DFT results

| formula | case | method | remark | length of the hop over the barrier [Å] | largest net move of an atom of the glass in the hop over the barrier [Å] | barrier of that single hop from its shallower side (at coarser settings) [eV] | barrier of that single hop from its deeper side (at coarser settings) [eV] |
|---|---|---|---|---|---|---|---|
| densified amorphous SiO2 | one CO2 molecule, at one cell's bottleneck, in a ring of 9 Si and 9 O atoms, centred 1.87 Å from the nearest atom of the undisturbed glass, closest contact O to O 2.25 Å | r2SCAN+rVV10 | the glass is a bond-switching model | 2.7 | 0.6 | 0.62 | 1.88 |